Computed values

When orthorhombic ordered Ge$_{0.5}$Si$_{0.5}$O$_2$ (space group Cmmm) ((001) biaxial strain, ε = -1%) is calculated with r²SCAN, the energy difference ΔE with respect to the unstrained lattice is 3.018 meV/atom and the ⟨σ$_∥$⟩ (tension positive) is -5.161 GPa.
We ran SevenNet-0 (machine-learned potential) on monoclinic Rb$_2$AuCuSe$_2$ (rubidium gold copper selenide) (space group C2/m) (+1% strain applied along the [001] axis) and found that its energy difference ΔE with respect to the unstrained lattice is 0.255 meV/atom and its applied uniaxial stress (σ > 0 for tension) is 0.239 GPa.
When rhombohedral Ga$_2$AlBP$_4$ (space group R3m) ((11$\bar{2}$0) biaxial strain, ε = -0.75%) is calculated with r²SCAN, the energy difference ΔE with respect to the unstrained lattice is 1.419 meV/atom and the ⟨σ$_∥$⟩ (tension positive) is -1.681 GPa.
When tetragonal Al$_2$NP (space group P$\bar{4}$m2) (-2.4% strain applied along the [100] axis) is calculated with LDA, the energy difference ΔE with respect to the unstrained lattice is 3.293 meV/atom, the applied uniaxial stress (σ > 0 for tension) is -2.956 GPa, the orientationally averaged unscreened plasma frequency is 2.207 eV and the (ρλ)_avg over directions is 50.42 10⁻¹⁶ Ω m².
When In3AlP4 (space group R3m) (+2.25% shear strain between [11-20] and [0001]) is calculated with r²SCAN, the energy difference ΔE with respect to the unstrained lattice is 1.262 meV/atom and the shear stress σ$_s$ is 0.737 GPa.
We ran WC on rhombohedral Cu$_3$VS$_3$Se (space group R3m) (+1.5% strain along the [11$\bar{2}$0] axis, no transverse cell relaxation) and found that its energy difference ΔE with respect to the unstrained lattice is 1.000 meV/atom and its applied uniaxial stress (σ > 0 for tension) is 1.078 GPa.
We ran r2SCAN-L on orthorhombic ordered Ga$_{0.25}$Al$_{0.75}$N (space group Amm2) (+2% strain applied along the [100] axis) and found that its energy difference ΔE with respect to the unstrained lattice is 4.072 meV/atom and its applied uniaxial stress (σ > 0 for tension) is 6.077 GPa.
We ran rigid-ion Morse (force field) on rhombohedral Mg$_5$ZnO$_6$ (magnesium zinc oxide) (space group R32) ((0001) biaxial strain, ε = +1%) and found that its energy difference ΔE with respect to the unstrained lattice is 1.759 meV/atom and its ⟨σ$_∥$⟩ (tension positive) is 2.451 GPa.
When rhombohedral Ga$_5$Al$_2$P$_3$Sb$_4$ (space group R3m) ((0001) biaxial strain, ε = +3%) is calculated with PET-OMAD-S (machine-learned potential), the energy difference ΔE with respect to the unstrained lattice is 16.35 meV/atom and the ⟨σ$_∥$⟩ (tension positive) is 3.385 GPa.
We ran PET-MAD-S 1.6 (machine-learned potential) on C40 CrSi$_2$ ((0001) biaxial strain, ε = -1%) and found that its energy difference ΔE with respect to the unstrained lattice is 2.663 meV/atom and its ⟨σ$_∥$⟩ (tension positive) is -3.831 GPa.
When triclinic AgAuBr$_2$Cl$_2$ (space group P$\bar{1}$) ((001) biaxial strain, ε = -4.5%) is calculated with r2SCAN+D3(BJ), the energy difference ΔE with respect to the unstrained lattice is 7.991 meV/atom and the ⟨σ$_∥$⟩ (tension positive) is -1.206 GPa.
When tetragonal Rb$_2$PdF$_5$ (rubidium palladium fluoride) (space group P4/mmm) (+2.4% biaxial (100) strain at constant perpendicular cell length) is calculated with SevenNet-l3i5 (machine-learned potential), the energy difference ΔE with respect to the unstrained lattice is 4.136 meV/atom and the ⟨σ$_∥$⟩ (tension positive) is 1.240 GPa.